First-principles data

Compound  Symmetry  Case  Theory  Result
Au5Rh3Ta4  Cm, monoclinic  -  r2SCAN-L  average DOS within approximately ±0.4 eV of the Fermi level 0.714 states/eV per atom
LaZr3  P-6m2  -  LDA (VWN)  average DOS within approximately ±0.2 eV of the Fermi level 1.188 states/eV per atom; Fermi-surface average of v_F 2.619 10⁵ m/s
CoSi  Pnma, orthorhombic  [010] axis strained uniaxially by +1%  DFT (PBEsol)  average DOS within approximately ±0.2 eV of the Fermi level 0.591 states/eV per atom; elastic strain energy 0.270 meV atom⁻¹; uniaxial stress (+ tensile, − compressive) 0.930 GPa
B4P2AsSb  Pmm2, orthorhombic  -  GFN1-xTB (tight binding)  softest optical mode frequency at q = 0 (negative if unstable) 115.2 cm^-1